DFT results

monoclinic zirconium oxide, tin substituting for zirconium, charge -1, spin 1/2, about C1 symmetry, nucleus: Zr with 7 O at 2.07 to 2.27 Å, 3.52 Å from the atom with the most spin | PBEsol on HSE06 geometries (remark: this charge is never the stable one; the isotropic part is numerically unsure by about 3 MHz; the isotropic part lacks core polarization) | isotropic component of the ⁹¹Zr hyperfine tensor: 5.05 MHz